Simulation summary

Calculations on a Si dangling bond (back-bonded to two Ge and one O) near the HfO2/SiO2/Si0.75Ge0.25(001) interface with Si0.75Ge0.25 strained to Si (0.4 Å into the Si0.75Ge0.25 from interface 4, the lower (001) face of Si0.75Ge0.25 against SiO2, total charge 0, reaction: Si• + H2O → Si-OH + H) with r²SCAN + harmonic transition-state theory (remark: one path at one site in one model; the released atom ends up bonded, not free; only H's modes are counted; no tunnelling; not checked against measurements) yield a ratio of forward rate constants for H and D, kf(H)/kf(D), at 125 °C of 6.7 and a ratio of forward rate constants for H and D, kf(H)/kf(D), at 400 °C of 3.1.

Calculations on the production of OH⁻ plus CuCl by dissociative attachment of a free electron to vapor-phase CuCl(OH) with r²SCAN-D4//ωB97X-D3(BJ) (remark: not checked against measurements; the double hybrid and the other functionals disagree) yield a 0 K thermochemical threshold energy of 1.43 eV.